compound	space group	system	method	cell volume per atom [Å^3/atom]
Sn2Ta2SSe7	P3m1	+0.8% (0001) biaxial strain	rev-vdW-DF2	24.0